- InP with a dopant density of 3 × 10¹⁶ cm⁻³ over a thickness of 1 µm: VASP (mBJ) reverse breakdown voltage VBR 46.0 V, log₁₀ J_tun at breakdown -13.3 A/cm², E(αp = 10⁴ cm⁻¹) 0.437 MV/cm
- ZB-BN of thickness 10 µm with 5 × 10¹⁶ dopants per cm³: Quantum ESPRESSO (PBE) reverse breakdown voltage VBR 1020 V, field strength for an electron impact ionisation rate of 10⁴ per cm 7.22 MV/cm, hole ionization threshold 6.37 eV
- 10 µm wurtzite AlGaN2 layer with a doping concentration of 2.3×10¹⁶ cm⁻³: PBE bands corrected to HSE06 with PBE electron-phonon scattering, in energy-diffusion and device equations reverse breakdown voltage VBR 1680 V, peak E-field at breakdown 4.00 MV/cm